Computed values

We ran HSE06 + one-dimensional multiphonon theory on the Fe-vacancy pair (Fe_Ga–V_Ga) in wurtzite GaN [No. 186] (spin-polarized, total moment 2 μB at charge state 0 and 3 μB at charge state -1) (remark: the spin is unsure; may be a broken-symmetry spin state; the carrier changes its orbital on the way; from an extrapolated curve; other routes probably dominate; such values missed their lab check badly, and real capture can be far faster) and found that its direct non-radiative multiphonon capture cross-section for electrons at 300 K, defect initially in charge state 0 is 1.9e-24 cm², its direct non-radiative multiphonon capture cross-section for electrons at 450 K, defect initially in charge state 0 is 1.1e-23 cm², its direct multiphonon rate coefficient for electron capture at T = 300 K into the defect with initial charge q = 0 is 4.9e-17 cm³/s, its thermal activation energy of σn near 300 K, electron capture at q = 0 is 0.09 eV, its direct NMP hole capture cross section, 300 K, charge state -1 is 7.3e-19 cm² and its direct NMP hole capture cross section, 150 K, charge state -1 is 5.5e-19 cm².
We ran HSE06 + one-dimensional multiphonon theory on Pd on Ga's site in β-Ga2O3 [C2/m] (on the Ga site with 6 O neighbours at a mean 2.00 Å, net spin 1 μB at charge 0 and 2 μB at charge -1) (remark: the host also self-traps holes; from an extrapolated curve; other routes probably dominate; such values missed their lab check badly, and real capture can be far faster) and found that its direct NMP hole capture cross section, 300 K, charge state -1 is 5.1e-22 cm², its direct NMP hole capture cross section, 150 K, charge state -1 is 7.5e-23 cm², its direct NMP hole capture cross section, 450 K, charge state -1 is 6.3e-21 cm², its direct multiphonon rate coefficient for hole capture at T = 300 K into the defect with initial charge q = -1 is 3.1e-15 cm³/s and its Ea of the hole-capture cross-section σp(T) around 300 K (initial charge state q = -1) is 0.13 eV.
When the C-vacancy pair (C_Si–V_O) in quartz (SiO2) [No. 154] (spin-polarized, total moment 1 μB at charge state -1 and 0 μB at charge state -2) is calculated with DD-r2SCAN + one-dimensional multiphonon theory with HSE06 coupling (remark: it has rearranged away from the named sites; the repulsion is overstated; such values missed their lab check badly, and real capture can be far faster), the direct non-radiative multiphonon capture cross-section for electrons at 300 K, defect initially in charge state -1 is 1.1e-19 cm².
When Bi incorporated on the Al sublattice in alpha-Al2O3 (spin-polarized, total moment 1 μB at charge state -1 and 0 μB at charge state -2) is calculated with DD-r2SCAN + one-dimensional multiphonon theory with HSE06 coupling (remark: such values missed their lab check badly, and real capture can be far faster), the direct non-radiative multiphonon capture cross-section for electrons at 300 K, defect initially in charge state -1 is 1.3e-17 cm².
When the B-Mg pair (B_C–Mg_Si) in 4H-SiC (Si_h–C_k site pair, total magnetization 1 μ_B (q = 0) and 0 μ_B (q = -1)) is calculated with HSE06 + one-dimensional multiphonon theory (remark: one charge is never the lowest (negative U); from an extrapolated curve; near or past the s-wave limit, so it only shows fast capture; such values missed their lab check badly, and real capture can be far faster), the direct NMP hole capture cross section, 300 K, charge state -1 is 1e-13 cm², the direct NMP hole capture cross section, 150 K, charge state -1 is 1.8e-13 cm², the direct NMP hole capture cross section, 450 K, charge state -1 is 8.4e-14 cm², the direct multiphonon rate coefficient for hole capture at T = 300 K into the defect with initial charge q = -1 is 9.4e-07 cm³/s and the Ea of the hole-capture cross-section σp(T) around 300 K (initial charge state q = -1) is -0.02 eV.
We ran HISS + one-dimensional multiphonon theory with HSE06 coupling on the As-vacancy pair (As_Ge–V_Ge) in diamond-cubic Ge [No. 227] (spin-polarized, total moment 1 μB at charge state 0 and 0 μB at charge state -1) (remark: the spin is unsure; a lower electronic state was found; from an extrapolated curve; near or past the s-wave limit, so it only shows fast capture; such values missed their lab check badly, and real capture can be far faster) and found that its direct NMP hole capture cross section, 300 K, charge state -1 is 4.6e-14 cm².
When Fe incorporated on the Zr sublattice in monoclinic ZrO2 (spin-polarized, total moment 5 μB at charge state +1 and 4 μB at charge state 0) is calculated with HISS + one-dimensional multiphonon theory with HSE06 coupling (remark: the spin is unsure; a lower electronic state was found; the host also self-traps holes; near or past the s-wave limit, so it only shows fast capture; such values missed their lab check badly, and real capture can be far faster), the direct NMP hole capture cross section, 300 K, charge state 0 is 4.6e-14 cm².
When a S-on-Zn antisite defect in cubic ZnS (spin-polarized, total moment 0 μB at charge state 0 and 1 μB at charge state -1) is calculated with r2SCAN + one-dimensional multiphonon theory with HSE06 coupling (remark: a lower electronic state was found; the carrier changes its orbital on the way; one vibration describes it poorly; from an extrapolated curve; such values missed their lab check badly, and real capture can be far faster), the direct non-radiative multiphonon capture cross-section for electrons at 300 K, defect initially in charge state 0 is 9.4e-16 cm².
We ran DD-r2SCAN + one-dimensional multiphonon theory with HSE06 coupling on interstitial Si in diamond cubic Si (spin-polarized, total moment 0 μB at charge state +2 and 1 μB at charge state +1) (remark: one charge is never the lowest (negative U); such values missed their lab check badly, and real capture can be far faster) and found that its direct NMP hole capture cross section, 300 K, charge state +1 is 9.6e-18 cm².
We ran HSE06 + one-dimensional multiphonon theory on the Ti vacancy in tetragonal TiSrO3 [No. 140] (spin-polarized, total moment 1 μB at charge state -3 and 0 μB at charge state -4) (remark: one charge is never the lowest (negative U); depends on the cell's size; may include a distortion of the host itself; such values missed their lab check badly, and real capture can be far faster) and found that its direct non-radiative multiphonon capture cross-section for electrons at 300 K, defect initially in charge state -3 is 3.4e-18 cm², its direct non-radiative multiphonon capture cross-section for electrons at 150 K, defect initially in charge state -3 is 9.6e-19 cm², its direct non-radiative multiphonon capture cross-section for electrons at 450 K, defect initially in charge state -3 is 8e-18 cm², its direct multiphonon rate coefficient for electron capture at T = 300 K into the defect with initial charge q = -3 is 3.9e-11 cm³/s and its thermal activation energy of σn near 300 K, electron capture at q = -3 is 0.06 eV.
We ran r2SCAN + one-dimensional multiphonon theory with HSE06 coupling on Rh on In's site in bixbyite In2O3 [Ia-3] (on the In site with 6 O neighbours at a mean 2.18 Å, net spin 2 μB at charge +2 and 1 μB at charge +1) (remark: the carrier changes its orbital on the way; from an extrapolated curve; other routes probably dominate; such values missed their lab check badly, and real capture can be far faster) and found that its direct non-radiative multiphonon capture cross-section for electrons at 300 K, defect initially in charge state +2 is 7.7e-19 cm².
When the O vacancy in α-quartz GeO2 [No. 152] (spin state with total moment 1 μB for defect charge +1 and 0 μB for defect charge 0, metastable form of the defect at charge 0) is calculated with HISS + one-dimensional multiphonon theory with HSE06 coupling (remark: one charge is never the lowest (negative U); such values missed their lab check badly, and real capture can be far faster), the direct non-radiative multiphonon capture cross-section for electrons at 300 K, defect initially in charge state +1 is 2.7e-14 cm².